formula & case & theory & remark & BE(Ta 4f7/2) relative to the Fermi edge with single-line experimental calibration [eV] \\
\hline
θ-TaN(0001), with a full layer of NH in the places of the next N & surface Ta atom (bonded to 6 N; 1.2 Å below the surface's top heavy atom; one of 12 alike) & r2SCAN ΔSCF on r2SCAN+rVV10 geometries & its lab check passed, but had no case like this; an idealized termination; the slab is probably too thin, so it may be 0.4 eV off; its calibration, in a metal, may not carry over & 22.22 \\